{"formula": "otherwise clean (10-10)-oriented GaN surface", "case": "reaction B(C2H5)3(g) + NH2* → NH(B(C2H5)2)* + C2H6(g) (exchange with a surface group; the two bonds swap partners) at a surface Ga atom, co-adsorbed H on an adjacent N, slab supercell with 1.32 nm² surface area per side", "xc": "RPBE//r2SCAN+rVV10", "remark": "not checked against measurements", "barrier height with respect to an intermediate [eV]": 1.17, "ΔE‡ measured from the infinitely separated reactants [eV]": 0.62, "Eb,rev referenced to the adsorbed products [eV]": 1.36}
{"formula": "O transfer to the surface (WOF* → WF* + O*) on the Si-terminated (112) slab of tetragonal WSi2 with a preadsorbed F layer of 9.6 atoms nm⁻²", "case": "1.24 nm² surface supercell", "xc": "harmonic transition-state theory on optB88-vdW//rev-vdW-DF2", "remark": "the same calculation in rev-vdW-DF2 missed its lab check on clean surfaces' barriers; the surface itself rearranges; the barrier may be too high, as the path starts above the reactants' lowest state; may include a further rebuilding of the surface", "base-10 logarithm of the per-site reverse rate constant in s⁻¹ at 300 °C and unit coverages": 0.8}
{"formula": "SiBr3N(CH3)2 adsorbed on Si-terminated ZrSi2(021) (axes c < a < b)", "xc": "rev-vdW-DF2", "r(C–N) within the adsorbate [Å]": 1.47, "r(N–Si) within the adsorbate [Å]": 1.72, "longest silicon-bromine bond length in the adsorbate [Å]": 2.23}
{"formula": "a-In–Ga–Zn–O with cation ratio In:Ga:Zn = 3:2:1", "case": "In atom (bonded to 5 O; to 6 O without the defect; 3.96 Å from the defect) at an O vacancy (charge 0; the missing O was bonded to 4 In; nearest metals In at 1.7 Å, In at 2.1 Å, In at 2.1 Å, In at 2.3 Å and Ga at 3.3 Å)", "xc": "HSE06 on r2SCAN geometries", "remark": "such values missed their lab check, which had only other elements; a learned potential made the glass", "quadrupole coupling constant C_Q of ¹¹⁵In [MHz]": 261}
{"formula": "hexagonal zirconium boride (ZrB2)", "sg": "P6/mmm", "case": "Ga substitutional on B", "xc": "RPBE on r2SCAN geometries", "remark": "not checked against measurements; may not be converged with the cell's size", "heat of solution of gallium (references: bulk Ga and bulk B) [eV]": 2.98}
{"formula": "bare TiSi2 (001) substrate (C54 phase)", "case": "C atom (bonded to 2 C and 2 Co) of intact adsorbed dicobalt hexacarbonyl tert-butylacetylene, surface coverage 0.64 nm⁻²", "xc": "RPBE ΔSCF on r2SCAN+rVV10 geometries", "remark": "not checked against measurements; the thin slab distorts; the surface is metastable, as it has a lower form; partly dissociated, with a bond stretched by over 18%", "core-level C 1s binding-energy shift (relative to C bonded to 2 C and 2 Co in gaseous CCTBA, after adding the adsorbate-free surface's work function) [eV]": -2.92}
{"formula": "HfZrO4", "sg": "Pc", "case": "C on O's site next to a vacancy of O, polar orthorhombic phase, Hf and Zr in alternate (001) planes, charge +2, at a 3-fold site of O, C1 symmetry, local vibrational mode: the only one, an asymmetric Zr-C-Hf stretch", "xc": "HSE06 at r2SCAN's lattice", "remark": "its lab check passed, but had no case like this; may lie within the host's longitudinal optical band", "harmonic wavenumber [cm-1]": 849}
{"formula": "amorphous InGaZnO4 quenched at 270 K/ps", "case": "O atom (neighbours Ga at 1.84 Å (which has 4 O), Zn at 1.86 Å (4 O), Zn at 1.94 Å (4 O); 2.43 Å from the defect) at an O vacancy with one H 2.1 Å away (charge -1; as H on metal; the missing O was bonded to 1 Ga and 3 Zn; the metals nearest to the vacant site are Ga at 1.7 Å, Zn at 1.8 Å, Zn at 2.0 Å, Zn at 2.6 Å and Zn at 2.7 Å)", "xc": "r²SCAN", "remark": "not checked against measurements; a learned potential made the glass; it may ionize in a larger cell; metals trap two of the electrons, and in HSE06 such forms are almost never as stable as charge +1; includes a lasting rearrangement of the glass; without the cell's charged background, about 0.2 eV higher per unit of positive charge; with the core hole its sign may differ", "O 1s binding energy shift in the initial-state approximation, relative to the O mean in the pristine film [eV]": -0.36, "O 1s binding energy shift without final-state effects, relative to the same atom in the absence of the defect [eV]": -0.53}
{"formula": "monoclinic zirconium(IV) oxide", "case": "Fe substitutional on Zr, spin magnetic moments of 6 and 5 μB in charge states +2 and +1, respectively", "xc": "DD-r2SCAN", "remark": "such values missed their lab check", "effective harmonic phonon energy of the q = +2 potential energy curve in the +2/+1 configuration coordinate diagram [meV]": 35, "reorganisation energy λ for q = +1, starting at the q = +2 equilibrium geometry [eV]": 1.28, "Huang–Rhys factor in charge state +1, starting from the geometry of charge state +2": 29, "effective harmonic phonon energy of the q = +1 potential energy curve in the +2/+1 configuration coordinate diagram [meV]": 39, "emission FWHM at 0 K for electron capture in charge state +2 [eV]": 0.57}
{"formula": "adsorbate-free NiAl(110)", "case": "ordered monolayer of the phosphonic acid C6H7O3P (R-PO(OH)2 → RPO3H* + ½ H2, R = phenyl), 2-molecule cell, 3.46 molecules/nm²", "xc": "rev-vdW-DF2", "remark": "this kind of calculation missed its lab check; such tilts were far too large", "mean tilt angle θ of the tails relative to the surface normal [degrees]": 38}
{"formula": "prereaction complex for the ligand exchange MoO(CH3)Cl3(g) + Al(CH3)3(g) → MoO(CH3)2Cl2(g) + Al(CH3)2Cl(g)", "case": "calculated as a singlet", "xc": "ωB97M-V//ωB97X-D3(BJ)", "remark": "not checked against measurements", "H(298 K) − ΣH(free reactants, 298 K) [kJ mol⁻¹]": -33.6}
{"formula": "OsSi", "sg": "Pm-3m", "case": "free-standing 0.62 nm thick (110) film, 3 atomic layers, 300 K, current along [1-10]", "xc": "PBEsol + non-self-consistent spin-orbit coupling on rescaled r2SCAN geometries", "remark": "not checked against measurements", "ballistic-limit G/W (chemical potential shift Δμ = -0.2 eV) [G₀/nm]": 5.76, "ballistic-limit G/W (chemical potential shift Δμ = -0.1 eV) [G₀/nm]": 5.49, "ballistic-limit G/W (chemical potential shift Δμ = +0.1 eV) [G₀/nm]": 5.24, "ballistic-limit G/W (chemical potential shift Δμ = +0.2 eV) [G₀/nm]": 5.11}
{"formula": "amorphous In-Ga-Zn oxide (In:Ga:Zn = 2:1:1)", "case": "O atom (neighbours Zn at 1.98 Å (which has 5 O), In at 2.07 Å (6 O), In at 2.08 Å (4 O); 2.6 Å from the defect) at an O vacancy with one H 3.4 Å away (charge 0; as H on metal; the missing O was bonded to 3 In and 1 Zn; the metals nearest to the vacant site are Ga at 1.7 Å, In at 1.8 Å, In at 2.3 Å, Zn at 2.9 Å and In at 3.6 Å)", "xc": "LAK on r2SCAN geometries", "remark": "not checked against measurements; a learned potential made the glass; this form is never the stable one in HSE06", "¹⁷O isotropic hyperfine coupling constant [MHz]": -51.0, "principal ¹⁷O hyperfine coupling constant of smallest magnitude [MHz]": -39.4, "oxygen-17 principal hyperfine parameter A of intermediate magnitude [MHz]": -40.0, "largest-magnitude principal component of the oxygen-17 hyperfine interaction [MHz]": -73.8}
{"formula": "fluorinated α-Al2O3(0001), with 10.2 F per nm²", "case": "top Al atom (originally bonded to 3 F and 3 O) carrying 1 CH3CN, in a rebuilt form of the surface, 1.37 nm² cell", "xc": "r2SCAN+rVV10", "remark": "the surface has many rebuilt forms, and lower ones may exist", "atoms-in-molecules (AIM) Bader charge of Al [e]": 2.62, "total ligand charge by Bader partitioning [e]": 0.05, "Δz of the Al atom (positive outward) [Å]": 0.05, "shortest Al–surface bond length [Å]": 1.77, "no. of Al-surface bonds left": 5}
{"formula": "cubic carbon (C)", "sg": "Fd-3m", "case": "substitutional Ge dopant paired with a substitutional B dopant, charge 0, spin 1/2, about C3v symmetry, nucleus: C with 4 C at 1.52 to 1.55 Å, 5.35 Å from the atom with the most spin, mean of 3 alike", "xc": "r2SCAN on HSE06 geometries", "atomic spin population (Voronoi partitioning) [electrons]": 0.007}
{"formula": "cubic gallium monophosphide (GaP)", "sg": "F-43m", "case": "interstitial Ni at the Ga-core 90° Lomer dislocation, Burgers vector 1/2⟨110⟩, line along ⟨110⟩, glide plane (001), core structure: 5/7 ring, one defect per 15.4 Å of line", "xc": "dielectric-dependent r2SCAN hybrid on r2SCAN geometries", "remark": "the same calculation in r2SCAN missed its lab check in Si; includes the potential of a charged line, which depends on the cell; the crystal between the cell's cores is strongly sheared", "segregation energy from the bulk (charge state 0) to the dislocation core (charge state +1), Fermi level at mid-gap, sign chosen so that positive means attraction [eV]": 0.50}
{"formula": "monoclinic hafnium(IV) oxide", "sg": "P21/c", "case": "Zr substitutional on Hf paired with a Lu substitutional on Hf, charge +1, spin 1, about C1 symmetry, nucleus: Hf with 7 O at 2.04 to 2.20 Å, 2.11 Å from the atom with the most spin", "xc": "DD-PBE0 on HSE06 geometries", "remark": "the isotropic part lacks core polarization", "¹⁷⁷Hf isotropic hyperfine parameter a_iso [MHz]": -9.66, "dipolar ¹⁷⁷Hf hyperfine coupling constant T (A∥ = a_iso + 2T) [MHz]": -0.35}
{"formula": "AgCl(s)", "sg": "Fm-3m", "case": "etch reaction AgCl(s) + Hhfac(g) → Ag(hfac)(g) + HCl(g)", "xc": "HSE06-D3(BJ)//r2SCAN+rVV10", "remark": "only r2SCAN+rVV10 has a lab check's verdict", "overall reaction energy per atom removed [eV]": 2.82}
{"formula": "amorphous InGaO_x (In/Ga = 3/1)", "case": "O atom (bonded to 2 In and 1 Ga; 2.52 Å from the defect) at an O vacancy (charge +2; the missing O was bonded to 3 In and 1 Ga; nearest metals In at 2.1 Å, In at 2.2 Å, In at 2.6 Å, Ga at 2.6 Å and In at 3.6 Å)", "xc": "HSE06 on r2SCAN geometries", "remark": "such values missed their lab check; a learned potential made the glass", "oxygen-17 quadrupolar coupling C_Q [MHz]": 6.22}
{"formula": "6-atom Nb nucleus on a Mo(110) substrate", "case": "before reaction with the surface", "xc": "RPBE", "remark": "the same calculation in r2SCAN+rVV10 missed its lab check", "heaped or upright minus flat-lying energy difference [eV]": 1.47}
{"formula": "vacancy-compensated Be-doped Pca2₁ ZrO2, Be on 3.12% of cation sites and vacancies on 1.56% of O sites", "case": "uniform cation-plane-crossing switching path through Pbcm (oxygen crosses), (001) film, ε_biax = 0%, one quasirandom Zr31BeO63 cell", "xc": "r2SCAN+rVV10", "remark": "not checked against measurements", "switching barrier Eb [meV per formula unit]": 139.0, "energy of the switched state relative to the initial state, with the dopant sites unchanged [meV per formula unit]": 14.0, "Ps along c (ΔP/2) [μC/cm2]": 70.5}
{"formula": "shorted FeCAP made of (001)-oriented Pca21 Hf0.5Zr0.5O2 and Mo(110) electrodes", "case": "8-cation-layer film, cation-ordered, strained bcc Mo electrodes matching the film, abrupt single domain, cubic fluorite taken as zero polarization, W in place of Mo in the top electrode's first plane, the top interface at the head of P", "xc": "r2SCAN+rVV10", "remark": "not checked against measurements", "out-of-plane electric field Ez inside the film (negative if antiparallel to P) [MV/cm]": 2.4}
{"formula": "bare Co(0001)", "case": "C atom (bonded to H and 2 C, and to 2 Co of the surface) of intact adsorbed CoCp2, coverage 1.19 per nm²", "xc": "r2SCAN+rVV10", "remark": "partly dissociated, with a bond stretched by over 18%; at best metastable, as a reacted form is lower", "C–H bond length [Å]": 1.11, "r(C-C) [Å]": 1.45, "shortest C–Co_surf bond distance [Å]": 2.21, "d_max(C–Co_surf) [Å]": 2.31, "height above the topmost non-hydrogen atom of the adsorbate-free surface [Å]": 1.9}
{"formula": "C_i near the Al2O3/4H-SiC(0001) interface", "case": "0.6 Å deep in amorphous Al2O3, counted from interface 2 (C face (000-1) of 4H-SiC), coordinated by 1 C and 1 O at charge +2, by 1 Al, 1 C and 1 O at charge -4", "xc": "HSE06", "remark": "one site in one model; includes a wider rearrangement of the stack; not converged with the cell's size; this method missed its lab check; includes rebonding", "configuration coordinate displacement ΔQ for the 0/-4 transition [amu^½ Å]": 22.2}
{"formula": "wurtzite aluminium nitride", "case": "H in an interstitial position paired with a missing N atom, charge -1, C1 but nearly Cs symmetry, local vibrational mode: the 2nd highest of 3", "xc": "PBEsol at r2SCAN's lattice", "harmonic wavenumber [cm-1]": 1284}
{"formula": "sixth transition state in the aqueous cleavage of the Si-N bond of Si(NH2)F2-N(SiH3)2 (a cluster model of silicon nitride) by H2PO4⁻", "case": "3 further explicit waters, etchant at 1 mol/L, associative path; at this point: Si-N breaks", "xc": "ωB97M-V/SMD//B3LYP-D4", "Wiberg bond order between the central Si and the leaving N": 0.13, "IAO net charge q(Si) of the central atom [e]": 1.92, "IAO partial charge of the leaving nitrogen atom [e]": -1.17}
{"formula": "solid Ru(C16H20) (C16H20 has SMILES CC(C)(c1ccc[cH-]1)C(C)(C)c1ccc[cH-]1)", "case": "molecular crystal, space group P21/c, 12 formula units per primitive cell", "xc": "rev-vdW-DF2", "remark": "this method missed its lab check on differences between like compounds; this functional's sublimation energies depend on the pseudopotentials", "energy of sublimation in the static-lattice approximation [kJ mol⁻¹]": 110.8, "heat of sublimation at 298 K (approximated as static energy − 2RT) [kJ mol⁻¹]": 105.9, "intermolecular cohesive energy (molecules fixed in their crystal conformation) [kJ mol⁻¹]": 112.2, "single-molecule energy change on optimisation in vacuo from the solid-state geometry [kJ mol⁻¹]": -1.4}
{"formula": "V_O near the a-ZrO2/a-SiO2 interface", "case": "a-SiO2 side, 4.1 Å from interface 2, site with 2 Si nearest neighbors", "xc": "HSE06", "remark": "one site in one model; not converged with the cell's size; this method missed its lab check", "Et − Ev (+2/0), a-ZrO2 [eV]": 2.19, "thermodynamic transition level (+2/0), energy below the conduction band minimum of amorphous ZrO2 [eV]": 2.87, "Et − Ev (+2/0), a-SiO2 [eV]": 2.69, "thermodynamic transition level (+2/0), energy below the conduction band minimum of amorphous SiO2 [eV]": 4.78}
{"formula": "reaction Ru(cymene)(tmm)* → Ru(tmm)* + cymene* on Ru(0001) precovered with 5.0 H per nm²", "case": "1.59 nm² cell, cymene: p-cymene, tmm: trimethylenemethane", "xc": "RPBE//rev-vdW-DF2", "remark": "the search may have missed a lower arrangement of the layer; the saddle is mainly another motion than the bond's breaking; the clean surface's value is doubtful", "ETS(covered) − ETS(clean), both relative to the gas phase [eV]": 0.25}
{"formula": "reaction MoH2Cp2* → MoH2(Cp)* + (Cp)* on Si-terminated tetragonal MoSi2(112) precovered with 7.3 H per nm²", "case": "1.65 nm² surface supercell", "xc": "RPBE//rev-vdW-DF2", "remark": "the surface itself rearranges; the layer rearranges into a higher form than its reference, and a lower one may exist; DFT didn't follow the whole path; the clean surface's value is doubtful", "ETS(covered) − ETS(clean), both relative to the gas phase [eV]": 1.62}
{"formula": "Co_2 cluster on α-cristobalite SiO2(101) (2.4 OSiMe3/nm², 2.4 OH/nm²)", "case": "most stable structure located, not reacted with the substrate", "xc": "r2SCAN+rVV10", "remark": "this method missed its lab check; an atom lies within the surface; rests on an intact structure that is metastable against reacting with the surface; the reference is hcp Co, though this method puts fcc lower", "ΔE per atom relative to bulk metal [eV]": 3.15}
{"formula": "CH3CH2CH2* → CH3CH2CH* + H* step on Al-terminated D0₂₃-ZrAl3(110)", "xc": "RPBE//rev-vdW-DF2", "remark": "not checked against measurements", "reaction energy at infinite separation of the adsorbed species [eV]": -0.04}